bare RuAl(110), surface Al atom (bonded to 6 Ru and 3 Al, and to Si of the adsorbate; 0.1 Å below the adsorbate-free surface's top heavy atom; one of 2 alike) beside intact adsorbed SiH3, coverage 1.00 per nm² / PBEsol ΔSCF on r2SCAN+rVV10 geometries (remark: its lab check passed, but had no case like this; partly dissociated, with a bond stretched by over 18%; its calibration, in a metal, may not carry over; at best metastable, as a reacted form is lower) / binding energy of the Al 2p3/2 photoemission line (zero at the Fermi level, calibrated using one measured line): 71.73 eV